rSCAN predicts that GaIn3Se4 in Pm has a calculated band gap of 0.79 eV.
r²SCAN predicts that a neutral Ir vacancy defect (next to 3 Ca and 6 Sn) in CaIrSn in P31m (27-atom supercell, referenced to the pure elements) has a formation energy of 1.72 eV.
SevenNet-0 (machine-learned potential) predicts that Al3As3In2P2 in Imm2 has an elastic Debye temperature of 292.2 K.
r²SCAN predicts that neutral antisite Sc on the Ga sublattice in Al3Ga2PtSc3 in P-62m (27-site supercell) (remark: doubtful: the average over energy may be far from the value at the Fermi level itself, and can even change the other way) has a density of states within about 0.4 eV of the Fermi level of 0.442 states/eV per atom.
HSE gives a neutral Zn vacancy (site 2 of 4) in Zn4SSe3 in Cm (32-atom cell, from the pure elements) (remark: doubtful: it includes the strain energy of another functional's geometry) a formation energy of 4.58 eV.
HSE predicts that the (110) surface of L21 AlCo2Zr (4.2 Å thick layer) (remark: doubtful) has a work function of 3.74 eV.
r²SCAN predicts that LaP2Rh2 in P4/nmm has a density of states within about 0.2 eV of the Fermi level of 0.549 states/eV per atom.
r²SCAN predicts that a Si-on-As substitution in AsS2Sc4 in P21/m (substitution level 1/4) has a substitution energy of 1.23 eV.
HSE predicts that Ti2V2AlN3 in P63/mmc has a bulk modulus of 242 GPa.
rMS-RPBEl gives a neutral Au-on-Al antisite in Hf3PdNiAuAl3 in P3 (27-atom cell) a density of states within about 0.4 eV of the Fermi level of 0.562 states/eV per atom.
AM05 predicts that Co substituting for V in B2 VRu in Pm-3m (1 in 16) has a density of states within about 0.4 eV of the Fermi level of 1.412 states/eV per atom, a net spin moment of the cell of 0.052 μB and a largest spin moment on one atom of 1.328 μB.
LDA predicts that the (001) surface of Ag4Cu in Cmcm (4.0 Å film) (remark: doubtful: it includes the strain energy of another functional's geometry) has a surface energy of 1.56 J/m2.
HSE gives a neutral Co vacancy defect in Co2Pt in I4/mmm (Pt-rich case, periodic cell with 27 atoms) (remark: doubtful: it includes the strain energy of another functional's geometry) a formation energy of -0.14 eV.
r²SCAN predicts that a neutral Cd vacancy defect (next to 4 Se) in Cd4SSe3 in Amm2 (32-site supercell) (remark: doubtful: the moment doesn't fit the electron count, so bands are partly filled on this k-mesh) has a calculated widest gap near the Fermi level of 1.011 eV and a calculated gap between filled and empty levels of 0.000 eV.
BEEF-vdW gives a Sb-on-Bi substitution in Bi2OS2 in Ibam (substitution level 1/12) (remark: doubtful: it includes the strain energy of another functional's geometry) a substitution energy of 0.06 eV.
WC gives the (110) surface of BiGaGe2 in I-42d (8.5 Å thick layer) a work function of 4.30 eV.
HSE predicts that neutral interstitial Cu in F6KRbTe in P3 (27-site supercell) (remark: doubtful) has a calculated widest gap near the Fermi level of 2.776 eV.
optB88-vdW gives the (10-10) surface of Al3Nb2Ru in P63/mmc (8.9 Å thick layer) (remark: doubtful: it includes the strain energy of another functional's geometry) a surface energy of 1.87 J/m2.
HSE gives neutral antisite Sc on the Pt sublattice (11-fold site) in PPt5Sc in P4/mmm (28-site supercell) a density of states within about 0.4 eV of the Fermi level of 0.229 states/eV per atom.
r²SCAN gives the (100) surface of B2CHoRh2 in I4/mmm (3.7 Å thick layer) (remark: not the ground state) a surface energy of 1.77 J/m2.
PET-MAD-S 1.6 (machine-learned potential) predicts that Ta3Nb5W6 in Amm2 has a volume of 17.1 Å³/atom.
SCAN+rVV10 predicts that C3HfMoTa2 in R3m has a density of states within about 0.2 eV of the Fermi level of 0.186 states/eV per atom.
r²SCAN+D3(BJ)-ATM+SOC predicts that a Li-on-Pd substitution (next to 8 Pd and 4 Ta) in Pd7Ta in C2/m (substitution level 1/28) has a density of states within about 0.4 eV of the Fermi level of 0.478 states/eV per atom.
r²SCAN gives the (101) surface of Al4CoGd2Ge2 in I4/mmm (8.0 Å thick layer) a work function of 3.89 eV.